Simulation summary

| Formula | Space group | System | Theory | Remark | E_surf [J/m^2] |
|---|---|---|---|---|---|
| VCo3 | P63/mmc | (0001) surface, 6.0 Å film | DFT-r2SCAN | doubtful | 2.22 |
| Ta2RuPt (001) | C2/m | 14.5 Å film | AM05 | doubtful: it includes the strain energy of another functional's geometry | 2.70 |
| Co2Si-type Pd2Sn (010) | - | 6.5 Å film | PET-OMat-S (machine-learned potential) | - | 1.03 |
| Rb2SrSn2Se4 (100) | C2/m | 7.9 Å film | DFT (LDA) | doubtful: it includes the strain energy of another functional's geometry | 0.27 |
| InSb2Se (010) | P-1 | 7.0 Å film | PET-OMat-S (machine-learned potential) | - | 0.02 |
| Li3Ba2TaN4 (001) | C2/c | 4.8 Å film | DFT-PBEsol | - | 0.82 |
| Au5Ag4Al (110) | P4/mmm | 6.2 Å film | PET-MAD-S 1.6 (machine-learned potential) | - | 1.01 |
| Li3Ba2NbN4 | C2/c | (001) surface, 4.8 Å film | r2SCAN+SOC | doubtful: it includes the strain energy of another functional's geometry | 0.82 |
| LaPtPdIn (11-20) | R3m | 9.2 Å film | HSE12s+SOC | doubtful: it includes the strain energy of another functional's geometry | 1.13 |
| La5CoAu2 (010) | Pbam | 12.4 Å film | vdW-DF-cx | doubtful: it includes the strain energy of another functional's geometry | 1.18 |
| Cd5ZnO6 (010) | C2/m | 9.8 Å film | SevenNet-0 (machine-learned potential) | - | 0.95 |
| Ta5Ru6Pt (001) | Immm | 12.7 Å film | r2SCAN+SOC | doubtful: it includes the strain energy of another functional's geometry | 2.89 |
| CrAl4 | I4/m | (110) surface, 9.1 Å film | DFT-PBEsol | - | 1.65 |
| HgP2 (11-20) | P6_3/mmc | 8.2 Å film | DFT-PBEsol | - | 0.60 |
| BaMn2Bi2 (101) | I4/mmm | 8.6 Å film | HSEsol | not the ground state; doubtful: it includes the strain energy of another functional's geometry | 0.67 |
| baryte (BaSO4) | - | (100) face, 4.4 Å film | optB88-vdW | doubtful: it includes the strain energy of another functional's geometry | 0.69 |